HSE06 predicts that Si(Hf)–S(O) in baddeleyite-type HfO2 (charge -1, spin 1/2, on the O site with 4 Hf at a mean 2.20 Å, about C1 symmetry, nucleus: O with 3 Hf at 2.04 to 2.18 Å, 4.84 Å from the atom with the most spin) (remark: this charge is never the stable one) has a Fermi contact hyperfine coupling a_iso of ¹⁷O of -10.5 MHz, a ¹⁷O anisotropic HFCC A_aniso (A∥ = A_iso + 2A_aniso) of -2.60 MHz, a CQ(¹⁷O) of 1.06 MHz, an asymmetry of the EFG tensor of 0.59, a Voronoi atomic spin population ρ of 0.026 electrons and a s-projected spin magnetization within the atom's PAW sphere of 0.001 electrons.

DD-PBE0 on HSE06 geometries gives Si(Al)–Mg(Al) in sapphire (Al2O3) (charge +1, spin 1/2, about C1 symmetry, nucleus: O with 3 Al at 1.85 to 1.92 Å and 1 Mg at 2.09 Å, 2.68 Å from the atom with the most spin) a Fermi contact hyperfine coupling a_iso of ¹⁷O of -3.07 MHz, a ¹⁷O anisotropic HFCC A_aniso (A∥ = A_iso + 2A_aniso) of -4.08 MHz, a CQ(¹⁷O) of 3.08 MHz and a Voronoi atomic spin population ρ of 0.020 electrons.